{"compound": "N21Na6Zr14", "space_group": "P-3", "method": "DFT-r2SCAN", "mean atomic volume [Å³ per atom]": 13.3}
{"compound": "(10-10)-oriented AlLa3S7Ti surface", "space_group": "P63", "method": "DFT-r2SCAN", "adsorption energy of the undissociated CH4 molecule with the r²SCAN meta-GGA [eV]": -0.27}
{"compound": "indium gallium zinc oxide", "space_group": "R3m", "method": "DD-RSH-CAM with spin-orbit coupling", "calculated DD-RSH-CAM minimum direct gap minus fundamental gap [eV]": 0.00}
{"compound": "Rb2BeSe2", "space_group": "Ibam", "method": "r2SCAN+rVV10", "net magnetic moment μ [μB/atom]": 0.00}
{"compound": "CdPtTi6", "space_group": "Pm-3", "method": "DFT-r2SCAN", "modulus of elasticity in shear [GPa]": 59, "modulus of elasticity in tension [GPa]": 153}
{"compound": "(12-1)-oriented NaO3Tc surface", "space_group": "P21/m", "method": "DFT-r2SCAN", "E_surf [J/m2]": 0.71}
{"compound": "Rh2AlGe", "space_group": "P4/mmm", "method": "DFT-r2SCAN", "modulus of elasticity in shear [GPa]": 53, "modulus of elasticity in tension [GPa]": 146}
{"compound": "IrMo6O16Sc", "space_group": "Immm", "method": "r2SCAN+U", "ΔHf [eV per atom]": -2.09}